{"formula": "clean GaAs(111)B-2×2", "case": "reaction PH3(g) → PH2* + H* (dissociative adsorption) at two atoms of one trimer (bare As and bare As), 1.66 nm² cell", "xc": "r2SCAN+rVV10", "length of the new P-As bond in the product [Å]": 2.34, "length of the new H-As bond in the product [Å]": 1.53}